{"compound": "Fe3PdPt3Ni2", "space_group": "Cm", "method": "EAM (force field)", "volume [Å³ per atom]": 13}
{"compound": "ZrP2O6F2", "space_group": "P-3m1", "system": "freestanding sheet, number of layers: 1", "method": "r2SCAN+D3(BJ)", "energy of formation [eV per atom]": -3.0}
{"compound": "NiLaGe", "space_group": "P63/mmc", "system": "(11-20) surface plane, film thickness 8.2 Å", "method": "PBEsol", "work function [eV]": 3.8}
{"compound": "NbWSi3C5", "space_group": "P3m1", "method": "HSE06", "density of states within about 0.4 eV of the Fermi level [states/eV per atom]": 0.222}
{"compound": "Mo2Nb2CN3", "space_group": "P2/m", "method": "SG4", "density of states within about 0.4 eV of the Fermi level [states/eV per atom]": 0.288}
{"compound": "CuPdHf", "space_group": "P4/mmm", "system": "(110) surface plane, film thickness 7.1 Å", "method": "HSE06", "density of states within about 0.2 eV of the Fermi level [states/eV per atom]": 0.510}
{"compound": "TiZrGe2O8", "space_group": "Cm", "system": "neutral Ge vacancy (VGe) (5-fold site), simulation box of 36 atoms", "method": "optB86b-vdW", "net spin moment of the cell [μB]": 4, "largest spin moment on one atom [μB]": 0.703}
{"compound": "Pd4Bi4TeSe3", "space_group": "R3", "method": "SCAN", "remark": "doubtful: it includes the strain energy of another functional's geometry", "energy of mixing from PdBiSe and PdBiTe in the P213 structure [meV/atom]": 7.361}
{"compound": "Co3MoSi5", "space_group": "P3m1", "system": "(11-20) surface plane, film thickness 7.5 Å", "method": "r2SCAN+rVV10", "remark": "doubtful: the k-mesh, or the interpolation on it, may be too coarse", "work function [eV]": 4.9}
{"compound": "W2Mo2S3Te5", "space_group": "P3m1", "system": "Nb substituting for W (next to 6 Te), 25% Nb", "method": "BEEF-vdW", "remark": "doubtful: the moment doesn't fit the electron count, so bands are partly filled on this k-mesh", "net spin moment of the cell [μB]": 0.712, "largest spin moment on one atom [μB]": 0.327}
{"compound": "Ti5Si", "space_group": "R32", "system": "(10-10) surface plane, film thickness 8.6 Å", "method": "r2SCAN", "density of states within about 0.2 eV of the Fermi level [states/eV per atom]": 1.086}
{"compound": "Ti5Se8", "space_group": "C2/m", "system": "neutral B interstitial defect (B(i)), simulation box of 26 atoms", "method": "rev-vdW-DF2", "density of states within about 0.4 eV of the Fermi level [states/eV per atom]": 0.656}
{"compound": "PdV", "space_group": "Pnma", "system": "(100) surface plane, film thickness 4.6 Å", "method": "HSE06", "work function [eV]": 4.5}
{"compound": "CdO", "space_group": "Fm-3m", "system": "(001) surface, 16.5 Å film", "method": "LDA", "density of states within about 0.2 eV of the Fermi level [states/eV per atom]": 0.231}
{"compound": "Zn4PdHf", "space_group": "P4/mmm", "method": "PBEsol", "lowest optical phonon at the zone centre (negative if imaginary) [cm⁻¹]": 77.77}
{"compound": "Ti2HfMgC", "space_group": "P4/mmm", "system": "neutral Hf vacancy (VHf), vs. pure elements, 30 atoms/cell", "method": "LDA", "remark": "doubtful: it includes the strain energy of another functional's geometry", "defect formation energy [eV]": 4.1}